According to RPBE//rev-vdW-DF2, the reaction Mo(CH2CHCH2)Cp(CO)2(g) + 9 O2(g) → Mo(s) + 10 CO2(g) + 5 H2(g) (remark: this method missed its lab check, putting depositions too far uphill) has a ΔE<sub>rxn</sub> (electronic) of -36.02 eV, a ΔG<sub>rxn</sub> (200 °C, each gas at 1 bar) of -39.18 eV, a ΔG<sub>rxn</sub> (300 °C, each gas at 1 bar) of -39.71 eV and a ΔG<sub>rxn</sub> (400 °C, each gas at 1 bar) of -40.25 eV.
According to r²SCAN+rVV10//rev-vdW-DF2, the reaction Ru(EtCp)2(g) + 28 O3(g) → Ru(s) + 14 CO2(g) + 9 H2(g) + 28 O2(g) (remark: this method missed its lab check, putting depositions too far uphill) has a ΔE<sub>rxn</sub> (electronic) of -103.39 eV, a ΔG<sub>rxn</sub> (200 °C, each gas at 1 bar) of -118.82 eV, a ΔG<sub>rxn</sub> (300 °C, each gas at 1 bar) of -121.81 eV and a ΔG<sub>rxn</sub> (400 °C, each gas at 1 bar) of -124.76 eV.
According to RPBE//rev-vdW-DF2, the reaction Rh(C2H4)2Cp(g) + 5/2 CH3CH(CH3)OH(g) → Rh(s) + 5/2 CH3C(CH3)O(g) + 9/2 C2H4(g) (remark: this method missed its lab check, putting depositions too far uphill) has a ΔE<sub>rxn</sub> (electronic) of 1.03 eV, a ΔG<sub>rxn</sub> (200 °C, each gas at 1 bar) of -2.25 eV, a ΔG<sub>rxn</sub> (300 °C, each gas at 1 bar) of -2.86 eV and a ΔG<sub>rxn</sub> (400 °C, each gas at 1 bar) of -3.47 eV.
According to RPBE//rev-vdW-DF2, the reaction 1/2 [IrCl3]2(g) + 3/4 N2H4(g) → Ir(s) + 3/4 N2(g) + 3 HCl(g) (remark: this method missed its lab check, putting depositions too far uphill) has a ΔE<sub>rxn</sub> (electronic) of -2.13 eV, a ΔG<sub>rxn</sub> (200 °C, each gas at 1 bar) of -4.07 eV, a ΔG<sub>rxn</sub> (300 °C, each gas at 1 bar) of -4.40 eV and a ΔG<sub>rxn</sub> (400 °C, each gas at 1 bar) of -4.73 eV.